First-principles data

formula  symmetry  system  theory  result
trigonal NbSnS2Se2  P-3m1  -  rVV10  wavenumber of the lowest-lying optical phonon at the Brillouin zone centre (negative if imaginary) 30.31 cm-1
monoclinic Ca3Pb6BiSb2  C2/m  using the Ca3In6BiSb2 cell parameters  DFT-HSE06  calculated electronic band gap 0.00 eV
trigonal PbGe2SSe2  P-3m1  -  DFT-PBEsol  heat of formation -0.32 eV per atom
monoclinic Ag3AlGa2O6  C2/m  -  DFT-HSE06  mean atomic volume 11.7 A^3/atom